Simulation summary

## gaseous TiCl2(NH2)⁻, triplet, anion of: amidodichlorotitanium
ωB97X-D3(BJ) results
zero-point energy: 0.697 eV
lowest harmonic wavenumber: 90 cm-1
highest harmonic wavenumber: 3601 cm-1